HfO2(001) (monoclinic, hydroxylated, bridging OH at 7.6 nm⁻²), N atom (in C6H18N3Sn; bonded to 2 C and Sn, and to Hf of the surface) of the adsorbed product of the step O-H* + Sn(NMe2)4 → O-Sn(NMe2)3* + HNMe2, θ = 0.95 nm⁻²
functional: PBEsol ΔSCF on r2SCAN+rVV10 geometries
remark: not checked against measurements; the product may have lower forms
N 1s core-level shift (CLS) referenced to N with 2 C and one Sn as bonded neighbors in the isolated Sn(NMe2)4 molecule: -0.19 eV

the transition state for diffusion of H into the Ir(100) surface, 1.7 H atoms/nm², between its most stable site up to 2.15 Å deep and that 2.15 to 4.3 Å deep
functional: rev-vdW-DF2
remark: the real surface reconstructs, unlike this one
height of the hydrogen atom over the uppermost atoms of the pristine surface: -2.48 angstrom
r(H–nearest Ir): 1.69 angstrom
Bader charge on H: -0.10 e

tetragonal PbTiO3 (P4mm), interstitial Al, in the growth that favours it most, with chemical potentials relative to the elements of -4.23 eV for Al
functional: r2SCAN with HSE06 band edges
remark: a lower state may be missing; not checked against measurements
formation energy (charge +3, Fermi level at VBM): -2.50 eV
formation energy (charge +2, Fermi level at VBM): 0.26 eV
E_form (E_F at midgap): 2.09 eV

GaAs (space group F-43m) doped with 6.9×10²⁰ cm⁻³ Ge occupying 3.12% of the As sublattice, periodically repeated neutral dopants, lattice constants fixed at the undoped r2SCAN values, no SOC
functional: LAK on r2SCAN geometries
remark: not checked against measurements
p/N_A: 1

F⁻ attack on a SiF3-OSi(OH)3 cluster representing SiO2 with Si–O bond rupture in aqueous medium, associative pathway, 3 additional explicit waters, etchant concentration 1 mol/L
functional: ωB97M-V/SMD//B3LYP-D4
remark: this method missed its lab check; no saddle was found, so a constrained structure stands in for it; in ωB97M-V/SMD it lies below a neighboring minimum, so is no barrier from that side
free energy of the Si–F bond-forming transition state TS1 relative to the isolated reactants at 25 °C: 9.0 kJ mol⁻¹

SiO2 (amorphous, Si:OH = 6:1, model formula Si36O75H6), one H2O molecule, at one cell's limiting aperture, a ring window of 12 Si and 12 O atoms, centered 2.13 Å from the closest atom of the undeformed glass, nearest contact H–O 1.93 Å
functional: PBE0-D3(BJ) on r2SCAN+rVV10 geometries
remark: not checked against measurements; the glass is a bond-switching model; a lower path may be missing
energy barrier for permeation from the gas phase to the highest saddle point on the most favourable path through the glass: 0.21 eV
energy barrier for diffusion along the easiest path through the glass (highest point minus lowest-energy site): 0.89 eV

PZr2 (Cmmm)
functional: rev-vdW-DF2
highest phonon wavenumber, LO-TO splitting not included: 401 cm⁻¹
zero-point energy: 0.038 eV/atom
vibrational entropy S_vib(298 K), per mol f.u.: 85.8 J/(mol K)

α-cristobalite SiO2(101) with 4.9 Q³ silanols/nm², Al atom (in CH4AlO; bonded to O and C, and to 2 O of the surface) of the adsorbed product of the step O-AlMe2* + H2O → O-AlMe(OH)* + CH4 (earlier: AlMe3 monomer binds at O-H and loses Me as CH4), θ = 0.61 nm⁻²
functional: r2SCAN on r2SCAN+rVV10 geometries
remark: the product may have lower forms
net Bader charge of the aluminum atom in the ground state: 2.42 e
Bader charge on Al in the core-hole state, including the charge of the hole: 2.76 e
gain in QTAIM electron population of the adsorbate due to the core hole (exaggerates the charge transfer): 0.24